Simulation summary

CrFe2Pt8 [C2/m] by r2SCAN → magnetic moment at the Cr site -3.20 μ_B, magnetic moment at the Fe site 3.43 μ_B
CaMo(BO$_{3}$)$_{2}$ [C2/c] by r2SCAN+U → 46 component of the elastic stiffness tensor in Voigt notation 14.8 GPa
Ba$_{4}$La$_{2}$Cu$_{2}$O$_{9}$ [P$\bar{4}$n2] by r2SCAN → mean Cu spin moment together with the spin it induces in its surroundings 0.68 μ_B
MnAuGa [Immm] by r2SCAN → 3d-projected electron count per Mn site in the occupied bands 5.5, band center ε_3d − E$_{F}$ of occupied Mn states -3.48 eV, 5d-projected electron count per Au site in the occupied bands 9.6, band center ε_5d − E$_{F}$ of occupied Au states -5.54 eV, 4s-projected electron count per Ga site in the occupied bands 1.3, band center ε_4s − E$_{F}$ of occupied Ga states -7.19 eV